Q: What does optB86b-vdW on r²SCAN geometries give for dissolved Fe in cubic Ni$_{3}$Si in #221 (rich limits set by the pure elements or spontaneous vacancies, ignoring other compounds) (remark: the same calculation in r2SCAN missed its lab check; this route is in doubt)?
A: The equilibrium activation energy of diffusion by Ni vacancies, from its most stable site (Ni-rich) is 3.02 eV and the equilibrium activation energy of diffusion by Ni vacancies, from its most stable site (Si-rich) is 1.93 eV.

Task: estimate the RPBE on r²SCAN geometries result for dissolved Rh in trigonal Al$_{3}$Ni$_{2}$ in #164 (rich limits set by the pure elements or spontaneous vacancies, ignoring other compounds) (remark: the same calculation in r2SCAN missed its lab check).
Answer: equilibrium activation energy of diffusion by Ni vacancies, from its most stable site (Ni-rich) 4.39 eV and equilibrium activation energy of diffusion by Ni vacancies, from its most stable site (Al-rich) 2.90 eV

Q: What does optB86b-vdW on r²SCAN geometries give for dissolved Cd in Ni2Si in Pnma (rich limits set by the pure elements or spontaneous vacancies, ignoring other compounds) (remark: the same calculation in r2SCAN missed its lab check)?
A: The equilibrium activation energy of diffusion by Ni vacancies, from its most stable site (Ni-rich) is 4.31 eV and the equilibrium activation energy of diffusion by Ni vacancies, from its most stable site (Si-rich) is 1.36 eV.